DFT results

1. monoclinic Rb3K7S5 (C2), metal: K, role: anode, start: crystal: r2SCAN meta-GGA (remark: the crystal is unstable) mean voltage with K down to 0.05 V 0.10 V
2. KAlH4 (P3221), metal: K, role: anode, start: crystal: r2SCAN meta-GGA (remark: the crystal is unstable) mean voltage with K down to 0.05 V 0.24 V